Simulation summary

Within r²SCAN on HSE06 geometries, Mn_Ga–F_N in GaN (charge +1, spin 5/2, about Cs symmetry, nucleus: Ga with 4 N at 1.92 to 1.96 Å, 3.08 Å from the atom with the most spin, mean of 2 alike) (remark: the isotropic part lacks core polarization; in a test radical the isotropic part was over 25% off the all-electron value) is found to have an isotropic hyperfine parameter a(⁶⁹Ga) of 7.45 MHz and an axial hyperfine coupling constant b of ⁶⁹Ga (with A∥ = a + 2b) of 0.67 MHz.
Vac_P–Si_Ga in GaP (charge +1, spin 1/2, about Cs symmetry, nucleus: Ga with 3 P at 2.38 to 2.44 Å, 3.65 Å from the atom with the most spin, mean of 2 alike) was studied in r²SCAN on HSE06 geometries (remark: this charge is never the stable one; the isotropic part lacks core polarization; in a test radical the isotropic part was over 25% off the all-electron value), where its isotropic hyperfine parameter a(⁶⁹Ga) equals 386 MHz and its axial hyperfine coupling constant b of ⁶⁹Ga (with A∥ = a + 2b) equals 16.9 MHz.
Within r²SCAN on HSE06 geometries, Co_Ga in GaAs (charge -1, spin 3/2, about Td symmetry, nucleus: Ga with 4 As at 2.45 to 2.46 Å, 6.94 Å from the atom with the most spin, mean of 12 alike) (remark: the isotropic part lacks core polarization; in a test radical the isotropic part was over 25% off the all-electron value) is found to have an isotropic hyperfine parameter a(⁶⁹Ga) of -0.79 MHz and an axial hyperfine coupling constant b of ⁶⁹Ga (with A∥ = a + 2b) of 0.06 MHz.
H_i–Li_Ga in β-Ga2O3 (charge +1, spin 1, on the Ga site with 4 O at a mean 1.84 Å, about Cs symmetry, nucleus: Ga with 4 O at 1.82 to 1.85 Å, 3.25 Å from the atom with the most spin) was studied in HSE06 (remark: the isotropic part lacks core polarization), where its isotropic hyperfine parameter a(⁶⁹Ga) equals -20.9 MHz and its axial hyperfine coupling constant b of ⁶⁹Ga (with A∥ = a + 2b) equals 0.43 MHz.
N_O–N_O in InGaZnO4 in P2/m, no. 10 (Ga and Zn ordered in rows, charge +2, spin 1, on the O site with 2 Ga and 2 Zn at a mean 1.99 Å and the O site with 3 In and 1 Zn at a mean 2.12 Å, about C1 symmetry, nucleus: Ga with 4 O at 1.87 to 2.13 Å and 1 N at 2.00 Å, 2.81 Å from the atom with the most spin) was studied in DD-PBE0 on HSE06 geometries (remark: the ground state is unsure; the isotropic part lacks core polarization), where its isotropic hyperfine parameter a(⁶⁹Ga) equals 202 MHz and its axial hyperfine coupling constant b of ⁶⁹Ga (with A∥ = a + 2b) equals 11.8 MHz.